{"formula": "Sr3LaB24", "sg": "Cmmm", "xc": "DFT-r2SCAN", "σ_abs/V for a small spherical nanoparticle in water at λ = 400–700 nm [μm²/μm³]": 4.9, "σ_abs/V for a small spherical nanoparticle in water at λ = 700–1350 nm [μm²/μm³]": 12}
{"formula": "Ti5WC5", "sg": "C2/m", "xc": "DFT-r2SCAN", "σ_abs/V for a small spherical nanoparticle in water at λ = 400–700 nm [μm²/μm³]": 15, "σ_abs/V for a small spherical nanoparticle in water at λ = 700–1350 nm [μm²/μm³]": 5.2}
{"formula": "Ag1 Cu3 Sr4", "sg": "#25", "xc": "DFT-r2SCAN", "σ_abs/V for a small spherical nanoparticle in water at λ = 400–700 nm [μm²/μm³]": 39, "σ_abs/V for a small spherical nanoparticle in water at λ = 700–1350 nm [μm²/μm³]": 7.4}
{"formula": "Sr5Ga2Sn5", "sg": "C2/m", "xc": "DFT-r2SCAN", "σ_abs/V for a small spherical nanoparticle in water at λ = 400–700 nm [μm²/μm³]": 18, "σ_abs/V for a small spherical nanoparticle in water at λ = 700–1350 nm [μm²/μm³]": 7.7}
{"formula": "Bi3 Rh4 Sr2", "sg": "#64", "xc": "DFT-r2SCAN", "σ_abs/V for a small spherical nanoparticle in water at λ = 400–700 nm [μm²/μm³]": 22, "σ_abs/V for a small spherical nanoparticle in water at λ = 700–1350 nm [μm²/μm³]": 6.1}
{"formula": "Ca2CuRhN2", "sg": "Pmmm", "xc": "DFT-r2SCAN", "σ_abs/V for a small spherical nanoparticle in water at λ = 400–700 nm [μm²/μm³]": 23, "σ_abs/V for a small spherical nanoparticle in water at λ = 700–1350 nm [μm²/μm³]": 6.0}
{"formula": "Ga2 Ni1 Zr1", "sg": "#63", "xc": "DFT-r2SCAN", "σ_abs/V for a small spherical nanoparticle in water at λ = 400–700 nm [μm²/μm³]": 12, "σ_abs/V for a small spherical nanoparticle in water at λ = 700–1350 nm [μm²/μm³]": 4.1}
{"formula": "B3 Co1 Hf1", "sg": "#63", "xc": "DFT-r2SCAN", "σ_abs/V for a small spherical nanoparticle in water at λ = 400–700 nm [μm²/μm³]": 13, "σ_abs/V for a small spherical nanoparticle in water at λ = 700–1350 nm [μm²/μm³]": 3.2}
{"formula": "Ag3 Al1 Pd12", "sg": "#123", "xc": "DFT-r2SCAN", "σ_abs/V for a small spherical nanoparticle in water at λ = 400–700 nm [μm²/μm³]": 19, "σ_abs/V for a small spherical nanoparticle in water at λ = 700–1350 nm [μm²/μm³]": 4.2}
{"formula": "BaZn3As3", "sg": "Pm-3n", "xc": "DFT-r2SCAN", "σ_abs/V for a small spherical nanoparticle in water at λ = 400–700 nm [μm²/μm³]": 5.1, "σ_abs/V for a small spherical nanoparticle in water at λ = 700–1350 nm [μm²/μm³]": 13}
{"formula": "CaScPd2", "sg": "P4/mmm", "xc": "DFT-r2SCAN", "σ_abs/V for a small spherical nanoparticle in water at λ = 400–700 nm [μm²/μm³]": 37, "σ_abs/V for a small spherical nanoparticle in water at λ = 700–1350 nm [μm²/μm³]": 4.8}
{"formula": "ordered BaMg₀.₅Zn₁.₅Ge₂", "sg": "#115", "xc": "DFT-r2SCAN", "σ_abs/V for a small spherical nanoparticle in water at λ = 400–700 nm [μm²/μm³]": 11, "σ_abs/V for a small spherical nanoparticle in water at λ = 700–1350 nm [μm²/μm³]": 7.7}
{"formula": "Al4 Ba2 Ga1 Ge3", "sg": "#115", "xc": "DFT-r2SCAN", "σ_abs/V for a small spherical nanoparticle in water at λ = 400–700 nm [μm²/μm³]": 12, "σ_abs/V for a small spherical nanoparticle in water at λ = 700–1350 nm [μm²/μm³]": 5.0}
{"formula": "Mo1 O6 V2", "sg": "#136", "xc": "r2SCAN+U", "σ_abs/V for a small spherical nanoparticle in water at λ = 400–700 nm [μm²/μm³]": 7.4, "σ_abs/V for a small spherical nanoparticle in water at λ = 700–1350 nm [μm²/μm³]": 12}
{"formula": "In3 Ir1 La3 Sn2", "sg": "#189", "xc": "DFT-r2SCAN", "σ_abs/V for a small spherical nanoparticle in water at λ = 400–700 nm [μm²/μm³]": 11, "σ_abs/V for a small spherical nanoparticle in water at λ = 700–1350 nm [μm²/μm³]": 3.5}
{"formula": "SrNiPt2Ga4", "sg": "R-3m", "xc": "DFT-r2SCAN", "σ_abs/V for a small spherical nanoparticle in water at λ = 400–700 nm [μm²/μm³]": 23, "σ_abs/V for a small spherical nanoparticle in water at λ = 700–1350 nm [μm²/μm³]": 5.4}